According to r2SCAN, a neutral Si vacancy in Ir2Si (Pnma) (Si-rich) has a formation energy before relaxation of 3.18 eV and a net moment change of 0.0 μ_B.